DFT results

Formula & Symmetry & System & Method & Remark & Result \\
\hline
Si28B24N54C8H10 model of amorphous SiBCN with 8 at.% hydrogen & - & reaction Si-C + NH3 → Si-NH2 + H-C of one molecule with one Si-C bond, a single typical 1.88 Å bond between the attacked Si (bound to 3 N, 1 C) and the leaving C (bound to 1 B, 3 Si, angles to the bond 77°, 99°, 115°) & transition-state theory on r²SCAN+rVV10 & not checked against measurements; the glass is a bond-switching model; other bonds change too; this glass's gap and easiest reactions may be those of defects; the highest of 2 saddles; the H passes by way of another atom; includes the molecule's move from another atom, where it may react more easily; a higher saddle may lie on the way; the search may have missed a lower form; no tunnelling or back reaction & log10 of the reaction rate constant k in s⁻¹ at 400 °C, starting from the molecular precursor state beside the bond -14.4; log10 of the reaction rate constant k in s⁻¹ at 900 °C, starting from the molecular precursor state beside the bond -2.6 \\
D024 ZrPd3 & P6_3/mmc & r2SCAN-optimized geometry & HSE06 + Boltzmann transport with a constant mean free path & not checked against measurements & orbital magnetoresistance with the field perpendicular to the current (three-axis average, field × mean free path = 100 T nm) 0.77 %; orbital magnetoresistance with the field perpendicular to the current (three-axis average, field × mean free path = 1000 T nm) 32 %; orbital contribution to the longitudinal magnetoresistance at Bλ = 100 T nm, averaged over x, y and z 0.16 %; orbital contribution to the longitudinal magnetoresistance at Bλ = 1000 T nm, averaged over x, y and z 4.7 % \\
bare monoclinic HfO2(-111) slab & - & one impact of a neutral 25 eV Ne atom, incident along the normal, aimed at a point 0.1 Å from the highest Hf atom, on a line that passes 1.69 Å from O at the top and 0.10 Å from Hf 0.9 Å below the top, slab at 0 K, depths below the host's highest atom, negative above it & r²SCAN molecular dynamics & one trajectory, not a mean & projectile depth d(t = 0.8 fs) -3.02 angstrom; projectile depth d(t = 5 fs) -2.37 angstrom; projectile depth d(t = 9.2 fs) -1.72 angstrom; projectile depth d(t = 13.5 fs) -1.07 angstrom; projectile depth d(t = 19.2 fs) -0.40 angstrom; projectile depth d(t = 20 fs) -0.38 angstrom \\
reaction Ru(acac)3* → Ru(CH3C(O)CC(CH3)O)(acac)2* + H* on Al-terminated RuAl(100) precovered with 1.2 acac per nm² & - & 1.61 nm² cell, acac: acetylacetonate & harmonic transition-state theory on RPBE//rev-vdW-DF2 & the barrier may be too high, as the path starts above the reactants' lowest state; may be too fast, as any rise to the separated fragments isn't counted & 200 °C forward rate constant, log10(k/s⁻¹) -16.9; 300 °C forward rate constant, log10(k/s⁻¹) -11.9; 400 °C forward rate constant, log10(k/s⁻¹) -8.3 \\
hexagonal gallium nitride & - & diffusion of the Zn_Ga-v_Ga complex, path: the lowest for long-range travel within one plane, charge -4 & r2SCAN meta-GGA & the pair may not be bound; not checked against measurements & migration energy 2.19 eV \\
β-Si3N4(0001) with 6.0 OH and 6.0 NH per nm² & - & H2O adsorbed on a full inhibitor layer of (dimethylamino)trimethylsilane (bound by SiMe3(NMe2) + H* → SiC3H9* + C2H7N; 2.0 per nm²), 1.50 nm² cell & transition-state theory on r²SCAN+rVV10 & this method missed its lab check on layers' densities and losses; the slab has a lower form & activation energy of non-dissociative desorption at 250 °C (Arrhenius) 0.33 eV; log10 A (s⁻¹), molecular desorption, 250 °C 15.8; log10 of the rate constant for non-dissociative desorption in s⁻¹ at 150 °C 11.8; log10 of the rate constant for non-dissociative desorption in s⁻¹ at 250 °C 12.6; log10 of the rate constant for non-dissociative desorption in s⁻¹ at 350 °C 13.1 \\
copper & Fm-3m & tungsten as a solute on the (111) face, W adatom attached to the close-packed B-type step (triangular microfacet) of unreconstructed vicinal (332), terrace width 11.7 Å, one W per 7.6 Å of step & RPBE on rescaled PBEsol geometries & - & magnetic moment on the W atom 2.0 μ_B \\
Al2O3 on (0001)-oriented SiC (4H polytype) & - & model's 6 Al atoms bonded to three O and one C in the amorphous Al2O3 in a stack & PBEsol on HSE06 geometries & atoms' shifts narrowly missed their lab check; one small model of the interface; the frozen core made Al's shifts 12% off in test molecules & average Al 2p binding-energy shift in the initial-state approximation, referenced to the mean of the aluminum atoms inside the amorphous Al2O3 0.18 eV; minimum initial-state ΔBE(Al 2p) vs. mean line in the a-Al2O3 interior -0.25 eV; maximum initial-state Al 2p XPS chemical shift, measured from the mean peak position inside the amorphous Al2O3 0.61 eV \\
amorphous In-Ga-Zn-O (In:Ga:Zn = 3:1:2) & - & Zn atom (bonded to 4 O; 3.45 Å from the defect) at an O vacancy (charge +2; the missing O was bonded to 2 In and 2 Zn; nearest metals Zn at 2.1 Å, In at 2.4 Å, In at 2.5 Å, Zn at 2.5 Å and In at 3.2 Å) & LAK on r²SCAN geometries & such values missed their lab check; a learned potential made the glass & ⁶⁷Zn quadrupole coupling constant (C_Q) 23.1 MHz \\
the aqueous cleavage of the Si-H bond of SiH2(GeH3)-H (a cluster model of SiGe) by HF & - & 3 further explicit waters, etchant at 1 mol/L, associative path & DLPNO-CCSD(T)/CBS//B3LYP-D4 plus ωB97M-V/SMD solvation & this method missed its lab check; the change with temperature is unreliable & decadic logarithm of the Eyring–Polanyi rate per bond in s⁻¹ at 80 °C with etchant at 1 mol dm⁻³ -2.2 \\
surface decomposition of SiHF* to SiH* + F* on the Si termination of tetragonal-phase MoSi2(112) & - & - & harmonic transition-state theory on r²SCAN+rVV10//rev-vdW-DF2 & the same calculation in rev-vdW-DF2 missed its lab check on barriers; the surface itself rearranges & 200 °C forward rate constant, log10(k/s⁻¹) 6.4; 300 °C forward rate constant, log10(k/s⁻¹) 7.5; 400 °C forward rate constant, log10(k/s⁻¹) 8.2; log10 of the reverse rate coefficient in s⁻¹ per surface site at 300 °C, for unit coverages of the reacting species 3.9 \\
amorphous In-Ga-Zn-O (In:Ga:Zn = 1:2:1) & - & O atom (bonded to 1 In, 2 Ga and 1 Zn; 2.92 Å from the defect) at an O vacancy (charge 0; the missing O was bonded to 3 Ga; nearest metals Ga at 1.5 Å, Ga at 1.7 Å, Ga at 2.6 Å, Ga at 3.4 Å and Zn at 3.4 Å) & LAK on r²SCAN geometries & such values missed their lab check; a learned potential made the glass & ¹⁷O NMR quadrupolar coupling parameter C_Q -2.10 MHz \\
Cl⁺ elimination from CrCl2⁺ in vacuum to yield CrCl & - & - & ωB97M-V//ωB97X-D3(BJ) & not checked against measurements & energy of dissociation at 0 K 6.98 eV \\
silicon-I & - & Be_Si defect, overall spin moment 1 μB when the defect charge is -1, 0 μB when it is -2 & DD-r²SCAN & such values missed their lab check & vertical emission energy for radiative capture of an electron by the defect in charge state -1 0.58 eV; E_abs for hole photoemission to the valence band from q = -1 (vertical) 0.57 eV \\
anatase-phase TiO2 with 4 Al substituted for Ti and 2 O atoms removed in a cell of 8 formula units & - & lowest-energy configuration found, relaxed to zero stress, space group P1, parent anatase axes with a ≤ b, single domain at 0 K and constant strain & DFT-LDA & the same calculation in r2SCAN+rVV10 missed its lab check; the anatase cell is probably only metastable; the anatase cell is partly reconstructed & relative permittivity ε_r in the b direction from the D–E chord between ±1 MV/cm 16.7; polarization change ΔP along b under a field of 1 MV/cm applied in the stiffer sense 1.38 μC/cm²; volumetric capacitive energy density at 1 MV cm⁻¹ along b, for the field sign giving the smaller induced polarization 0.69 J/cm³; b-axis polarization induced by a 1 MV/cm field of the softer polarity 1.40 μC/cm²; ESD at 1 MV/cm along b (softer bias polarity) 0.70 J/cm³ \\
germanium & Fd-3m & Bi substituting for Ge at the (111) coherent twin boundary, in the q = +1 charge state & PBEsol on rescaled r²SCAN geometries (VASP) & not checked against measurements & E_seg at the site nearest the fault plane, negative for binding -0.071 eV \\
isolated neutral Ca–Mo atom pair & - & most stable electronic state found, E = 0 for the dissociated atoms & scalar-relativistic ωB97M-V & not checked against measurements & pair interaction energy at an interatomic distance of 2 Å 2.172 eV; pair interaction energy at an interatomic distance of 2.2 Å 1.203 eV; pair interaction energy at an interatomic distance of 2.4 Å 0.745 eV; pair interaction energy at an interatomic distance of 2.6 Å 0.075 eV; pair interaction energy at an interatomic distance of 2.8 Å -0.286 eV \\
gas-phase reaction B(NEt2)3 → B(NHEt)(NEt2)2 + C2H4 & - & - & transition-state theory on PBE0-D3(BJ) & not checked against measurements & log10 of the first-order rate coefficient at the high-pressure limit, in s⁻¹, at 200 °C -18.8; log10 of the first-order rate coefficient at the high-pressure limit, in s⁻¹, at 300 °C -13.0; log10 of the first-order rate coefficient at the high-pressure limit, in s⁻¹, at 400 °C -9.0 \\
am-InGaZnO4 & - & O atom (bonded to 3 In and 2 Ga; 3.79 Å from the defect) at an O vacancy (charge 0; the missing O was bonded to 2 In, 1 Ga and 1 Zn; nearest metals In at 2.1 Å, Zn at 2.2 Å, In at 2.3 Å, Ga at 2.4 Å and Zn at 3.3 Å) & LAK on r²SCAN geometries & such values missed their lab check; a learned potential made the glass & ¹⁷O NMR quadrupolar coupling parameter C_Q -2.99 MHz \\
terminal O atom attached to only one Hf near the a-HfO2/monolayer WSe2 heterointerface & - & 1.3 Å into the amorphous HfO2 from interface 1, Fermi level at the VBM of monolayer WSe2, against H2 molecules & HISS & one site in one model; not checked against measurements & defect formation energy with the hydrogen-passivated site as the starting structure, charge +1 2.82 eV; defect formation energy with the hydrogen-passivated site as the starting structure, charge 0 3.11 eV; defect formation energy with the hydrogen-passivated site as the starting structure, charge -1 3.29 eV \\
the gas-phase dissociation HfCl2(OMe)2⁻ → HfCl2(OMe) + OCH3⁻ & - & - & ωB97M-V//ωB97X-D3(BJ) & not checked against measurements & energy of dissociation at 0 K 3.90 eV \\
Ru_i in amorphous Hf2Si2O5N2 & - & charge state q = 0, arithmetic mean over cells & r²SCAN+rVV10 on r²SCAN geometries & not checked against measurements; a learned potential made the glass; an electronic state is unsure & activation barrier for moving 10 Å from the ground-state site 2.66 eV \\
Cu2Cd Laves phase & P6_3/mmc & - & r²SCAN + Boltzmann transport & this method missed its lab check & ρ_ph along the a axis at 295 K 6.28 micro-ohm cm; electron-phonon resistivity at 295 K along [001] 8.19 micro-ohm cm; direction-averaged phonon-limited resistivity at 295 K 6.81 micro-ohm cm \\
K3Au5Tl & Imma & r2SCAN cell and atomic positions, with b > c > a & PBEsol + Boltzmann transport with a constant relaxation time & the same calculation in r2SCAN missed its lab check on Hall coefficients for a constant mean free path & ordinary R_H (B ∥ a, B → 0, 295 K) -23.1 ×10⁻¹⁰ m³/C; 295 K ordinary Hall coeff. (low field, B along b, − for electrons, + for holes) -12.1 ×10⁻¹⁰ m³/C; ordinary part of the weak-field Hall coefficient at 295 K for H//c (R_H < 0 if electron-like) -3.35 ×10⁻¹⁰ m³/C; orientationally averaged weak-field ordinary Hall coefficient at 295 K -12.9 ×10⁻¹⁰ m³/C \\